DFT results

[r2SCAN meta-GGA] MgCu6Al6(001) surface [Immm, orthorhombic]: E_surf = 1.25 J m-2
[r2SCAN meta-GGA] Ba16Zr3Ti12IrO48 [R3m, rhombohedral]: shear modulus = 86 GPa, Young's modulus = 212 GPa
[r2SCAN meta-GGA] CaMg2Sc2O6 [Cmcm, orthorhombic]: formation energy from the elements = -3.41 eV per atom
[r²SCAN+U, for its lowest face] BaCu3O4 [Cmmm, orthorhombic]: surface energy = 0.58 J m-2, ionization potential of the surface = 2.55 eV
[GGA-PBEsol] TiAs2 [Pnnm]: shear modulus = 79 GPa, Young's modulus = 195 GPa
[derived from HSE06, and from the study of doping limits (r²SCAN+rVV10, against HSE06's band edges)] CsYZnTe3 [Cmcm, orthorhombic]: width of the Fermi-level window between the doping limits = 2.18 eV
[r²SCAN+rVV10] KPtIn3 [I4mm]: shear modulus = 12 GPa, Young's modulus = 32 GPa
[r2SCAN meta-GGA] Ni15O16 [C2/m, monoclinic] (remark: 100% if the elements aren't told apart): relative area of the most exposed facet family in the Wulff construction = 66 %
[r2SCAN meta-GGA] α-Si3N4, interstitial C (remark: with the framework broken): single-atom carbon binding energy in the host = -6.23 eV
[r2SCAN meta-GGA] Cd11Ti(CN2)12(101) surface [C2/m, monoclinic]: E_surf = 0.43 J m-2
[r²SCAN+rVV10] Cs2(NO2)(NO3) [Ima2, orthorhombic]: formation energy from the elements = -1.09 eV per atom
[r2SCAN meta-GGA] CaSiP2 [P41212, tetragonal]: net spin moment = 0.00 μB per atom
[r2SCAN meta-GGA] CdGaSbTe(11-20) surface [R3m, rhombohedral]: VBM depth below vacuum = 5.10 eV
[r²SCAN with the RPA's correction] PdZn3 [I4/mmm, tetragonal], neutral Pd vacancy: V_Pd formation energy (RPA-corrected) = 2.32 eV
[r2SCAN meta-GGA] ZrNbRh6 [P63/mmc, hexagonal]: density = 11.25 g/cm^3, energy relative to competing phases = 13 meV per atom, cohesive energy = 6.24 eV per atom, DOS at the Fermi level = 0.71 per eV per atom
[r²SCAN+rVV10] Ca2Zn3Ge [P-6m2, hexagonal]: surface energy weighted by Wulff facet area fractions = 0.823 J m-2, relative area of the most exposed facet family in the Wulff construction = 93 %, ECS flatness = 1.26, equilibrium crystal shape (ECS) elongation = 1, Wulff shape sphericity Ψ = 0.89, energy of formation of a 5 nm nanocrystal = -0.273 eV per atom
[r2SCAN meta-GGA] Zr4N [Cmce], (041) surface: E_surf = 1.88 J m-2
[r2SCAN meta-GGA] HfTiO4 [P-1]: shear modulus = 75 GPa, Young's modulus = 199 GPa
[r2SCAN meta-GGA] Hf3SiN2 [P63/mmc, hexagonal]: computed energy gap = 0.00 eV
[r²SCAN+rVV10] LaAl2Ge2 [P-3m1, trigonal]: K0 = 75 GPa
[r²SCAN+rVV10] CaPd4Al8 [I4/mmm, tetragonal]: net spin moment = 0.00 μB per atom
[r²SCAN+rVV10, without spin-orbit coupling, averaged at 300 K, over all directions] SrTeS3 [Pna21]: direction-averaged hole mass = 0.51 m_0
[r2SCAN meta-GGA] Rh2WO6 [P42/mnm, tetragonal], interstitial He (remark: in a cell of 18 atoms): single-atom helium binding energy in the host = -1.58 eV, relaxation volume Ω_rel of an interstitial helium atom = 2.1 Å^3
[r2SCAN meta-GGA] Gd2Si2O7 [P21/c, monoclinic], interstitial Ni: single-atom nickel binding energy in the host = -3.37 eV, relaxation volume Ω_rel of an interstitial nickel atom = 17.2 Å^3, Δμ_tot of the cell upon incorporation of a single Ni atom = 0.00 μ_B